Computed values

CH3Br adsorbed on Si-terminated TiSi2(111) (Strukturbericht C54) / r2SCAN+rVV10//rev-vdW-DF2 (remark: the same calculation in rev-vdW-DF2 missed its lab check on binding energies) / Gibbs adsorption energy within the harmonic approximation at 200 °C and 10 Pa 0.68 eV / Gibbs adsorption energy within the harmonic approximation at 300 °C and 10 Pa 0.90 eV / Gibbs adsorption energy within the harmonic approximation at 400 °C and 10 Pa 1.11 eV
C6H6 adsorbed on Si-terminated Mo3Si(110) / optB88-vdW//rev-vdW-DF2 (remark: the same calculation in rev-vdW-DF2 missed its lab check on binding energies) / Gibbs adsorption energy within the harmonic approximation at 200 °C and 10 Pa 0.49 eV / Gibbs adsorption energy within the harmonic approximation at 300 °C and 10 Pa 0.71 eV / Gibbs adsorption energy within the harmonic approximation at 400 °C and 10 Pa 0.92 eV
Hhfac adsorbed on Al-terminated θ-CuAl2(001), Hhfac: hexafluoroacetylacetone (enol) / RPBE//rev-vdW-DF2 (remark: the same calculation in rev-vdW-DF2 missed its lab check on binding energies) / Gibbs adsorption energy within the harmonic approximation at 200 °C and 10 Pa 0.09 eV / Gibbs adsorption energy within the harmonic approximation at 300 °C and 10 Pa 0.40 eV / Gibbs adsorption energy within the harmonic approximation at 400 °C and 10 Pa 0.71 eV
SiH2I2 adsorbed on Si-terminated hexagonal MoSi2(10-11) / r2SCAN+rVV10//rev-vdW-DF2 (remark: the same calculation in rev-vdW-DF2 missed its lab check on binding energies) / Gibbs adsorption energy within the harmonic approximation at 200 °C and 10 Pa 0.65 eV / Gibbs adsorption energy within the harmonic approximation at 300 °C and 10 Pa 0.91 eV / Gibbs adsorption energy within the harmonic approximation at 400 °C and 10 Pa 1.16 eV
H2O adsorbed on the (111) facet of CoSi2 with Si as the terminating layer / rev-vdW-DF2 (remark: this method missed its lab check on binding energies) / Gibbs adsorption energy within the harmonic approximation at 200 °C and 10 Pa 0.73 eV / Gibbs adsorption energy within the harmonic approximation at 300 °C and 10 Pa 0.94 eV / Gibbs adsorption energy within the harmonic approximation at 400 °C and 10 Pa 1.15 eV
Zn(N(CH3)2)(C2H5) adsorbed on W(110) / RPBE//rev-vdW-DF2 (remark: the same calculation in rev-vdW-DF2 missed its lab check on binding energies; some starts fell apart, so it may be short-lived) / Gibbs adsorption energy within the harmonic approximation at 200 °C and 10 Pa 0.00 eV / Gibbs adsorption energy within the harmonic approximation at 300 °C and 10 Pa 0.28 eV / Gibbs adsorption energy within the harmonic approximation at 400 °C and 10 Pa 0.56 eV
CH3CH2CH3 on Si-terminated RhSi(011) in the MnP structure, indexed with b < a < c / rev-vdW-DF2 (remark: this method missed its lab check on binding energies) / Gibbs adsorption energy within the harmonic approximation at 200 °C and 10 Pa 0.70 eV / Gibbs adsorption energy within the harmonic approximation at 300 °C and 10 Pa 0.91 eV / Gibbs adsorption energy within the harmonic approximation at 400 °C and 10 Pa 1.12 eV
HI adsorbed on the (110) facet of Mo5Si3 with Si as the terminating layer / r2SCAN+rVV10//rev-vdW-DF2 (remark: the same calculation in rev-vdW-DF2 missed its lab check on binding energies; some starts fell apart, so it may be short-lived) / Gibbs adsorption energy within the harmonic approximation at 200 °C and 10 Pa 0.55 eV / Gibbs adsorption energy within the harmonic approximation at 300 °C and 10 Pa 0.77 eV / Gibbs adsorption energy within the harmonic approximation at 400 °C and 10 Pa 1.00 eV
H2O adsorbed on Mo(321) / rev-vdW-DF2 (remark: this method missed its lab check on binding energies) / Gibbs adsorption energy within the harmonic approximation at 200 °C and 10 Pa 0.23 eV / Gibbs adsorption energy within the harmonic approximation at 300 °C and 10 Pa 0.45 eV / Gibbs adsorption energy within the harmonic approximation at 400 °C and 10 Pa 0.66 eV
ScCp2Cl adsorbed on Sc/Si-terminated ScSi(010) (axes c < a < b) / rev-vdW-DF2 (remark: this method missed its lab check on binding energies) / Gibbs adsorption energy within the harmonic approximation at 200 °C and 10 Pa -1.06 eV / Gibbs adsorption energy within the harmonic approximation at 300 °C and 10 Pa -0.76 eV / Gibbs adsorption energy within the harmonic approximation at 400 °C and 10 Pa -0.48 eV
RuCp2 adsorbed on Ru(0001) / rev-vdW-DF2 (remark: this method missed its lab check on binding energies) / Gibbs adsorption energy within the harmonic approximation at 200 °C and 10 Pa 0.03 eV / Gibbs adsorption energy within the harmonic approximation at 300 °C and 10 Pa 0.27 eV / Gibbs adsorption energy within the harmonic approximation at 400 °C and 10 Pa 0.51 eV
SiHCl3/Rh(211) adsorption system / r2SCAN+rVV10//rev-vdW-DF2 (remark: the same calculation in rev-vdW-DF2 missed its lab check on binding energies; some starts fell apart, so it may be short-lived; the slab's lower magnetic state isn't used) / Gibbs adsorption energy within the harmonic approximation at 200 °C and 10 Pa 0.05 eV / Gibbs adsorption energy within the harmonic approximation at 300 °C and 10 Pa 0.29 eV / Gibbs adsorption energy within the harmonic approximation at 400 °C and 10 Pa 0.53 eV
cyclo[C(CH2CH3)(SiI3)CHCHCHCH] adsorbed on Si-terminated IrSi(011) (axes b < a < c) / rev-vdW-DF2 (remark: this method missed its lab check on binding energies) / Gibbs adsorption energy within the harmonic approximation at 200 °C and 10 Pa -0.26 eV / Gibbs adsorption energy within the harmonic approximation at 300 °C and 10 Pa 0.08 eV / Gibbs adsorption energy within the harmonic approximation at 400 °C and 10 Pa 0.42 eV
CO2 adsorbed on Ir(111) / optB88-vdW//rev-vdW-DF2 (remark: the same calculation in rev-vdW-DF2 missed its lab check on binding energies) / Gibbs adsorption energy within the harmonic approximation at 200 °C and 10 Pa 0.72 eV / Gibbs adsorption energy within the harmonic approximation at 300 °C and 10 Pa 0.91 eV / Gibbs adsorption energy within the harmonic approximation at 400 °C and 10 Pa 1.09 eV
NO adsorbed on the (10-12) facet of NbSi2 with Si as the terminating layer / r2SCAN+rVV10//rev-vdW-DF2 (remark: the same calculation in rev-vdW-DF2 missed its lab check on binding energies; the surface itself rearranges; some starts fell apart, so it may be short-lived) / Gibbs adsorption energy within the harmonic approximation at 200 °C and 10 Pa -1.55 eV / Gibbs adsorption energy within the harmonic approximation at 300 °C and 10 Pa -1.29 eV / Gibbs adsorption energy within the harmonic approximation at 400 °C and 10 Pa -1.03 eV
SiCl3F adsorbed on the (10-12) facet of TaSi2 with Si as the terminating layer / r2SCAN+rVV10//rev-vdW-DF2 (remark: the same calculation in rev-vdW-DF2 missed its lab check on binding energies) / Gibbs adsorption energy within the harmonic approximation at 200 °C and 10 Pa 0.81 eV / Gibbs adsorption energy within the harmonic approximation at 300 °C and 10 Pa 1.04 eV / Gibbs adsorption energy within the harmonic approximation at 400 °C and 10 Pa 1.28 eV